Within B2GP-PLYP-D3(BJ)//ωB97X-D3(BJ), the B(SiH3) + SiH3 dissociation channel of the isolated B(SiH3)2 molecule (remark: not checked against measurements; a structure keeps a stray imaginary mode) is found to have a bond dissociation energy at 0 K of 3.37 eV.

an isolated system of one neutral titanium atom and one neutral indium atom (lowest state found, referenced to the free atoms) was studied in scalar-relativistic ωB97M-V (remark: not checked against measurements), where its pair potential V(r) at r = 0.25 Å equals 11021.4 eV, its pair potential V(r) at r = 0.3 Å equals 7166.1 eV, its pair potential V(r) at r = 0.35 Å equals 4825.0 eV, its pair potential V(r) at r = 0.4 Å equals 3379.4 eV, its pair potential V(r) at r = 0.45 Å equals 2443.4 eV and its pair potential V(r) at r = 0.5 Å equals 1818.0 eV.

Within CCSD(T)//ωB97X-D3(BJ), the gas-phase dissociative electron attachment e⁻ + YH(vinyl)2 → Y(vinyl)2⁻ + H (remark: not checked against measurements) is found to have a thermodynamic energy threshold E_thr at 0 K of 2.21 eV.

Within scalar-relativistic PBE0, an isolated system of one neutral technetium atom and one neutral mercury atom (lowest-energy electronic solution found, classical scattering integral over the repulsive part of the pair potential, energy as ECM) (remark: not checked against measurements) is found to have a transport cross section at 100 eV of 5.46 Å², a transport cross section at 300 eV of 3.51 Å², a transport cross section at 1000 eV of 2.05 Å² and a transport cross section at 3000 eV of 1.16 Å².